Simulation summary

Co3PtAl4 [No. 123], Ir at the Co position (site 3 of 3), substituted fraction x = 1/12
functional: r²SCAN+SOC
electronic density of states near the Fermi level (within about 0.4 eV): 0.420 states/eV per atom

HfWSi2C4 [P3m1], In substituting for Si (site 1 of 2), 1 in 8
functional: optB88-vdW
electronic density of states near the Fermi level (within about 0.4 eV): 0.350 states/eV per atom

ScNbAs [P4/nmm], Hf substituting for Sc, 1 in 8
functional: DFT-r2SCAN
electronic density of states near the Fermi level (within about 0.4 eV): 0.517 states/eV per atom

Ca5Au2Sn [No. 69], neutral Sn monovacancy, calculated in a cell of 32 atoms
functional: DFT-PBEsol
electronic density of states near the Fermi level (within about 0.4 eV): 0.695 states/eV per atom

Ba9In4 [I4/m]
functional: DFT-PBEsol
electronic density of states near the Fermi level (within about 0.4 eV): 1.135 states/eV per atom

Ti5Pd [No. 65], W at the Ti position (site 3 of 3), 2.22% W-doped
functional: DFT-r2SCAN
electronic density of states near the Fermi level (within about 0.4 eV): 1.288 states/eV per atom

Ti5V3Al2N6 [No. 156], Bi at the Ti position (site 2 of 5), 5% Bi-doped
functional: WC
electronic density of states near the Fermi level (within about 0.4 eV): 0.526 states/eV per atom

PdCuSn4 [No. 69]
functional: r²SCAN+SOC
electronic density of states near the Fermi level (within about 0.4 eV): 0.395 states/eV per atom

1T-silicon ditelluride
functional: HSE06+D3(BJ)
electronic density of states near the Fermi level (within about 0.4 eV): 0.311 states/eV per atom

Ni3AuO [Pm-3m], Ga substituting for Au, 1 in 7
functional: DFT (LDA)
electronic density of states near the Fermi level (within about 0.4 eV): 1.241 states/eV per atom

ZrAu3Al2 [P63/mmc]
functional: DFT (LDA)
electronic density of states near the Fermi level (within about 0.4 eV): 0.426 states/eV per atom

Ta2WMo5N8 [No. 156], Bi at the Mo position (site 2 of 5), 20% Bi-doped
functional: r²SCAN-L
electronic density of states near the Fermi level (within about 0.4 eV): 0.427 states/eV per atom

YURh4B4C2 [No. 65]
functional: DFT-PBEsol
electronic density of states near the Fermi level (within about 0.4 eV): 0.706 states/eV per atom
spin polarization near EF: 53.51 %
polycrystalline shear modulus in the Voigt-Reuss-Hill approximation: 59.43 GPa
Young's modulus (Voigt–Reuss–Hill average): 164.2 GPa
highest zone-center phonon frequency of the computed cell: 1295 cm⁻¹
highest spin moment of any atom: 1.359 Bohr magnetons

Ba4PtPd2 [I-42d], Al substituting for Pt, 1 in 4
functional: vdW-DF-cx
electronic density of states near the Fermi level (within about 0.4 eV): 0.530 states/eV per atom

Zr3Ta5C8 [No. 12]
functional: r²SCAN+SOC
electronic density of states near the Fermi level (within about 0.4 eV): 0.262 states/eV per atom

Y4CSeS2 [No. 10], B at the S position (site 2 of 2), substituted fraction x = 1/8
functional: DFT-PBEsol
electronic density of states near the Fermi level (within about 0.4 eV): 0.284 states/eV per atom

Ca2BiS [No. 166]
functional: DFT-PBEsol
electronic density of states near the Fermi level (within about 0.4 eV): 0.285 states/eV per atom

Pt12AuSb3 [No. 123]
functional: DFT-r2SCAN
electronic density of states near the Fermi level (within about 0.4 eV): 0.497 states/eV per atom

CuAl2-type AgIn2, Na at the Ag position, 25% Na-doped
functional: DFT-PBEsol
electronic density of states near the Fermi level (within about 0.4 eV): 0.386 states/eV per atom

Y2ZrInO [No. 123]
functional: DFT-r2SCAN
electronic density of states near the Fermi level (within about 0.4 eV): 0.658 states/eV per atom

YTa2Ge2 [No. 139]
functional: DFT (LDA)
electronic density of states near the Fermi level (within about 0.4 eV): 0.320 states/eV per atom

NiAg5Cu6Sn4 [No. 6], neutral Sn monovacancy (next to 8 Ag and 4 Cu), calculated in a cell of 32 atoms
functional: HSEsol
electronic density of states near the Fermi level (within about 0.4 eV): 0.267 states/eV per atom

Sc3ZrO6 [No. 11]
functional: DFT-r2SCAN
electronic density of states near the Fermi level (within about 0.4 eV): 0.094 states/eV per atom

BaAu2Ga2 [No. 129], neutral Ga monovacancy (5-fold site), calculated in a cell of 40 atoms
functional: r²SCAN+SOC
electronic density of states near the Fermi level (within about 0.4 eV): 0.484 states/eV per atom

CuCrO4 (copper(II) chromate) [No. 15], neutral O monovacancy (site 2 of 2), calculated in a cell of 36 atoms
functional: DFT-PBEsol
electronic density of states near the Fermi level (within about 0.4 eV): 0.283 states/eV per atom
spin polarization near EF: 3.33 %
total magnetization of the cell: 0.990 Bohr magnetons
highest spin moment of any atom: 0.313 Bohr magnetons

Ti4MoCu3 [No. 123], Nb at the Mo position, substituted fraction x = 1/4
functional: SOGGA11
electronic density of states near the Fermi level (within about 0.4 eV): 1.174 states/eV per atom
spin polarization near EF: 3.30 %
total magnetization of the cell: 6.486 Bohr magnetons
highest spin moment of any atom: 0.503 Bohr magnetons

Mo (molybdenum) [No. 229]
functional: DFT-PBEsol
electronic density of states near the Fermi level (within about 0.4 eV): 0.679 states/eV per atom

beta-diniobium carbide [No. 162]
functional: DFT-HSE06
electronic density of states near the Fermi level (within about 0.4 eV): 0.346 states/eV per atom

PtCu5 [No. 8], Au at the Cu position (site 5 of 5), substituted fraction x = 1/30
functional: HSE03
electronic density of states near the Fermi level (within about 0.4 eV): 0.281 states/eV per atom

V12MnAl3 [No. 47], neutral vanadium monovacancy (site 1 of 5), calculated in a cell of 32 atoms
functional: DFT-HSE06
electronic density of states near the Fermi level (within about 0.4 eV): 0.807 states/eV per atom

orthorhombic cobalt diselenide
functional: DFT-r2SCAN
electronic density of states near the Fermi level (within about 0.4 eV): 0.767 states/eV per atom

NbCrP [No. 157], As at the P position (next to 6 Cr and 3 Nb), substituted fraction x = 1/9
functional: DFT-PBEsol
electronic density of states near the Fermi level (within about 0.4 eV): 0.708 states/eV per atom
total magnetization of the cell: 0.000 Bohr magnetons
highest spin moment of any atom: 0.000 Bohr magnetons